Computed values

DFT-r2SCAN gives BaMgC2O6 in R-3m (+1.5% biaxial strain in the (10-10) plane) a hole conductivity effective mass (directional harmonic mean) of 1.880 m₀.

DFT-PBEsol predicts that ordered ZnS0.8Te0.2 in I-4m2 (+1.5% biaxial strain in the (001) plane, other dimensions held) has a hole conductivity effective mass (directional harmonic mean) of 0.471 m₀, an elastic strain energy of 4.030 meV/atom and a mean in-plane stress σ_∥ (positive = tensile) of 2.202 GPa.